Simulation summary

With r²SCAN, we obtain for Cl substituting for Ni at the (111) twin boundary in MnP-type NiSi (most stable site, one solute atom per 1.14 nm²) a closest Cl-Ni separation at the solute atom of 2.29 Å, a closest Cl-Si separation at the solute atom of 2.30 Å, a Cl solute charge from Bader analysis of -0.86 e and a chlorine solute atomic volume from Voronoi analysis of 15.4 Å³.